1. lautite (CuAsS): r²SCAN, with independent particles k_film(248 nm) 1.08, thin-film refractive index (n) at λ = 248 nm 2.10
2. Sm₆RuO₁₂ (R3̄, #148): DFT-r2SCAN (remark: 4f moments left out; the magnetic order is undecided) max. atomic moment 1.10 μB, μ_0M_s 0.08 T, energetic preference for ferromagnetism over the lowest-lying alternative ordering 1 meV per magnetic atom
3. Ho₂HgPb₃ (Cmmm, #65), (1 3 1) surface: DFT-r2SCAN surface formation energy 0.65 J/m²
4. Ta₂Ni₃Se₈ (Pbam, #55): DFT-r2SCAN phonon thermal conductivity κ_ph in the direction where it is highest, from the Boltzmann equation with r2SCAN at room temperature 19.03 W/mK
5. SrMg3SiN4 (Cm), temperature: 300, grain: 20: DFT-r2SCAN phonon thermal conductivity κ_ph in the direction where it is highest, from the Boltzmann equation with r2SCAN at room temperature 13.65 W/mK, κ_L (avg., isotopically pure, 300 K, r2SCAN-BTE) 9.78 W/mK, four-phonon scattering fraction for heat-carrying modes at room temperature from the Boltzmann transport equation with r2SCAN 4.0 %, MFP below which phonons contribute 50% of κ_lat at room temperature (r²SCAN, BTE) 47.9 nm, lattice contribution to the thermal conductivity along a at room temperature (Boltzmann transport, r2SCAN functional) 6.68 W/mK, lattice thermal conductivity along the b axis at room temperature (BTE, r2SCAN) 13.65 W/mK
6. MgAl₂GeN₄ (I4̄2m, #121): G0W0 with spin-orbit coupling computed bandgap energy 5.37 eV
7. Ca2MnO4 (I4/mmm): DFT-r2SCAN ρ_calc 4.11 g/cm3, decomposition energy ΔE_d (compound minus competing phases) 5 meV atom⁻¹; vs measured: density = 4.067 g/cm³ (K2NiF4 type, powder, 298 K, from measured lattice constants, X-ray density)
8. AlGeTe (R3̄m, #166), bands: hse06, direction: fastest, kelvin: 300, field: 20, length: 50, height: 0.01: ensemble Monte Carlo (on r²SCAN's valleys corrected by HSE06, with an input set by hand) (remark: with an input chosen by hand) μ_e along the field (Monte Carlo) 560 cm2/V·s
9. GaAl₂P₃ (P3m1, #156): r²SCAN+rVV10 net spin moment 0.00 μ_B/atom
10. BiInS₃ (P2₁/m, #11): perturbation theory (r²SCAN) ion-clamped dielectric constant passed to AMSET 9.0
11. BaGd₂NiO₅ (Immm, #71): r²SCAN+U MFP above which phonons contribute half of κ_L at room temperature from the Boltzmann transport equation with r²SCAN+U 8.1 nm, r2SCAN+U BTE 4ph share of heat-carrying phonon scattering at room temperature 13.8 %
12. SrCa₃Sn₄O₁₂ (Pm, #6): r²SCAN+rVV10 formation energy -2.57 eV/atom
13. ZrFeAl (Amm2, #38): DFT-r2SCAN modulus of elasticity in shear 79 GPa, elastic modulus (E) 195 GPa
14. Sr3Lu4O9 (R32): r²SCAN+rVV10 net spin moment 0.00 μ_B/atom
15. BaY₂O₄ (Pnma, #62): PBE0, of the electrons alone, at long wavelengths refractive index anisotropy (Δn) 0.026, index of refraction (n) 1.948
16. ordered InSe₀.₇₅S₀.₂₅ (Cm, #8), temperature: 900, bands: hse06, carriers: electrons, doping: 19: phonons at Γ and the response to a field (r²SCAN+rVV10) static relative permittivity supplied to AMSET 9.4, effective energy of the polar optical phonons 29 meV
17. AcSiSe3 (P21/c): r²SCAN+D4 cell volume per atom 27.5 A^3/atom
18. YGe2 (Cmmm): DFT-r2SCAN cell volume per atom 21.4 A^3/atom
19. stannite-type CuZn₂InS₄: Boltzmann equation in r²SCAN+rVV10 proportion of κ_L due to wave-like phonon tunnelling at room temperature (Boltzmann equation, r2SCAN) 1.40 %, κ_ph anisotropy ratio (max/min, 300 K, r2SCAN-BTE) 1.03, lattice contribution to the thermal conductivity along the least conducting axis at room temperature, calculated by solving the BTE with the r²SCAN functional 13.98 W/mK, mean fractional phonon linewidth ⟨Γ/ω⟩ at room temperature from vdW-corrected r²SCAN 1.3 %, average lattice thermal conductivity at room temperature from the Boltzmann transport equation with r2SCAN 14.24 W/mK
20. YCrO₄ (I4₁/amd, #141): r²SCAN+U ρ_calc 4.31 g/cm3, decomposition energy ΔE_d (compound minus competing phases) -8 meV atom⁻¹
21. CaLaMgTaO₆ (Pc, #7): first-order quasi-harmonic phonons in HSE06 (with r²SCAN's k-mesh correction) V(300 K) from first-order QHA with HSE06 12.47 A^3/atom, degree of cancellation of the positive part of the thermal expansion by negative-γ phonon modes at room temperature with the HSE06 hybrid functional 0.00 %
22. CuZn₂F₅ (Cmcm, #63): r²SCAN0 computed lowest direct bandgap 3.22 eV, ρ_calc 4.98 g/cm3, decomposition energy ΔE_d (compound minus competing phases) 145 meV atom⁻¹
23. CaZnO₂ (Pna2₁, #33): Boltzmann equation in r²SCAN proportion of κ_L due to wave-like phonon tunnelling at room temperature (Boltzmann equation, r2SCAN) 7.09 %, κ_ph anisotropy ratio (max/min, 300 K, r2SCAN-BTE) 1.37, smallest principal value of the lattice thermal conductivity tensor at room temperature calculated with the r²SCAN functional 5.58 W/mK, mean ratio of phonon line width to phonon frequency at room temperature (DFT-BTE, r2SCAN) 2.75 %, average lattice thermal conductivity at room temperature from the Boltzmann transport equation with r2SCAN 6.51 W/mK
24. ordered MgSe₀.₂S₀.₈ (I4/m, #87): r²SCAN+rVV10 bulk modulus B_0 78 GPa